DFT results

Calculations on Sc3CoGa3Ge2 [P-62m, hexagonal] (uniaxial strain ∥ [1-100]: +0.75%) with DFT-HSE06 yield a V/N of 16.7 Å³ per atom.